Computed values

When C8H7ClO2Ru (P-1) is calculated with rVV10 (remark: doubtful: the cell isn't fully relaxed), the hole mass (harmonic mean over directions) is 7.086 m_e.
When B2PN (I-42d) is calculated with TASK, the hole mass (harmonic mean over directions) is 0.772 m_e.